First-principles data

| compound | system | method | remark | shortest distance from the molecule's Ru to the surface's W [Å] | shortest distance from the molecule's C to the surface's W [Å] | max. Δd/d0 of the molecule's Ru-C bonds on adsorption [%] | net QTAIM (Bader) charge of the adsorbed species [e] |
|---|---|---|---|---|---|---|---|
| bare tungsten(110) | (benzene)(1,3-cyclohexadiene)ruthenium adsorbed, 1.13 nm² supercell | r2SCAN+rVV10 | crowded by its periodic images; the adsorbed molecule has a nearly broken bond | 2.36 | 2.16 | 125 | -2.72 |